SrCa2P2 (No. 164) | r2SCAN+rVV10 | Ca–P nearest-neighbor distance 2.83 Å | Sr–P nearest-neighbor distance 3.26 Å